| formula | case | functional | remark | result |
|---|---|---|---|---|
| CH$_{2}$NH* → CH$_{2}$N* + H* on Al/Sc-terminated Al$_{3}$Sc(111) | - | RPBE//rev-vdW-DF2 | not checked against measurements | energy change of the surface reaction, each species adsorbed on its own 0.11 eV |
| decomposition of adsorbed CCN to adsorbed CN and adsorbed atomic carbon on Si-terminated NiSi$_{2}$(111) | - | optB88-vdW//rev-vdW-DF2 | not checked against measurements | energy change of the surface reaction, each species adsorbed on its own 1.00 eV |
| the reaction CH3CH2OH* → CH3CHOH* + H* on Ru(0001) | - | optB88-vdW//rev-vdW-DF2 | not checked against measurements | energy change of the surface reaction, each species adsorbed on its own -0.07 eV |
| bare Mo(110) surface | reaction SiMe2(nBu)(NMe2) → C8H20NSi* + H* (by C-H scission; SiMe2(nBu)(NMe2) = butyl(dimethylamino)dimethylsilane), 1.12 nm² of surface per supercell | optB88-vdW//r²SCAN+rVV10 | not checked against measurements | reaction energy from the separated reactants to the adsorbed products, with the surface annealed -2.29 eV |
| BH$_{2}$Cl(ads) → BHCl(ads) + H(ads) on the Co(0001) surface | - | optB88-vdW//rev-vdW-DF2 | not checked against measurements | energy change of the surface reaction, each species adsorbed on its own -0.04 eV |
| amorphous Al2O3 with 7.2 OH per nm² | reaction [C4H10O3P]* + Mo(cht)(CO)3 → [C4H10O3P]Mo(cht)(CO)2* + CO (Mo(cht)(CO)3 = tricarbonyl(cycloheptatriene)molybdenum) at a full inhibitor layer of butylphosphonic acid (bound by BuPO3H2 + OH* → PC4H10O3* + H2O; 5.4 per nm²), less one molecule per cell,, 1.11 nm² cell | HSE06-D3(BJ)//r²SCAN+rVV10 | not checked against measurements; one patch of a glass that a learned potential made; the reference layer relaxed to a lower form; the slab has a lower form | reaction energy before product desorption, relative to the separated reactants 1.33 eV |
| reaction Ti(CH3)2Cp2* → Ti(CH2)(CH3)Cp2* + H* on Al-terminated Al3Ti(110) | - | optB88-vdW//rev-vdW-DF2 | this method puts whole depositions too far uphill | energy change of the surface reaction, each species adsorbed on its own -0.18 eV |
| amorphous SiO$_{2}$ with 4.1 OH/nm² | reaction Ru(tmm)(CO)3 → Ru(tmm)(CO)2* + CO (Ru(tmm)(CO)3 = tricarbonyl(trimethylenemethane)ruthenium) at a full inhibitor layer of CF3COOH (bound by CF3COOH + OH* → C2O2F3* + H2O; 3.4 per nm²), less one molecule per cell,, 1.45 nm² of surface per supercell | r²SCAN+rVV10 | not checked against measurements; one patch of a glass that a learned potential made; the slab has a lower form | reaction energy before product desorption, relative to the separated reactants 1.08 eV; reaction energy from the separated reactants to the separated products 1.24 eV |
| the reaction CH2CO* → CH2* + CO* on Ni-terminated δ-Ni2Si(100) (axes b < a < c) | - | r²SCAN+rVV10//rev-vdW-DF2 | not checked against measurements | energy change of the surface reaction, each species adsorbed on its own -0.57 eV |
| surface reaction TiBr$_{4}$(ads) + SiI$_{3}$(ads) → TiBr$_{3}$(ads) + SiBrI$_{3}$(ads) on Si-terminated C54 TiSi$_{2}$(111) | - | r²SCAN+rVV10//rev-vdW-DF2 | this method puts whole depositions too far uphill | energy change of the surface reaction, each species adsorbed on its own 0.87 eV |
| NHNH(ads) → 2 NH(ads) on Rh(211) | - | r²SCAN+rVV10//rev-vdW-DF2 | not checked against measurements; the slab's lower magnetic state isn't used | energy change of the surface reaction, each species adsorbed on its own -1.07 eV |
| reaction Ta(N(CH3)2)(NH2)* → Ta(N(CH3)2)* + NH2* on N-terminated ε-TaN(10-11) | - | RPBE//rev-vdW-DF2 | this method puts whole depositions too far uphill | energy change of the surface reaction, each species adsorbed on its own -0.40 eV |
| clean (100) surface of TiN | reaction [C6H13S]* + MoO2Cl2 → Cl* + [C6H13S]MoO2Cl at a full inhibitor layer of hexanethiol (bound by HexSH → C6H13S* + ½ H2; 5.6 per nm²), 1.78 nm² of surface per supercell | r²SCAN+rVV10 | not checked against measurements; other bonds change too | reaction energy from the separated reactants to the separated products 1.37 eV |
| cleavage of adsorbed SiH$_{2}$N(C(CH$_{3}$)(NCH$_{3}$))(CH$_{3}$) into surface-bound N,N'-dimethylacetamidinate and SiH$_{2}$ on the silicon-terminated (011) face of IrSi (axes chosen so that b < a < c) | Me-amd: N,N'-dimethylacetamidinate | r²SCAN+rVV10//rev-vdW-DF2 | not checked against measurements | energy change of the surface reaction, each species adsorbed on its own -0.06 eV |
| Si(100)-(2×1) surface with every surface dimer terminated by one H per atom | etch step Cl(g) → Cl (on its neighbour Si), with none of the surface's bonds parted (the first reaction of Cl• near the Si-Si back bond of (*Si)2SiCl2; once the site has reacted with 1 HCl), periodic surface cell, 1.18 nm² in area | r²SCAN+rVV10 | not checked against measurements; a structure isn't fully relaxed; its electronic state is in doubt; without the halogen atom's spin-orbit coupling | reaction energy relative to the separated reactants -1.47 eV |
| W(110) with 8.0 F per nm² on its terrace | etch step *WF3 + *F → WF4(g) (the W is an adatom, and takes F from the terrace), 1.13 nm² cell | RPBE//r²SCAN+rVV10 | not checked against measurements | ΔE$_{rxn}$ before desorption of the products 0.11 eV |